Calculated properties

rhombohedral ZrTaC2 (R-3m) / r²SCAN (remark: doubtful: it includes the strain energy of another functional's geometry) / E_form -0.92 eV atom⁻¹
trigonal Sn2ZnSe3 (P-3m1) / PET-OMAD-S (machine-learned potential) / E_form -0.42 eV atom⁻¹
rhombohedral La2VFe16 (R3m) / GGA-PBE / E_form 0.04 eV atom⁻¹
Ge8Si7C (Cm) / GGA-PBE (remark: doubtful: it includes the strain energy of another functional's geometry) / E_form 0.15 eV atom⁻¹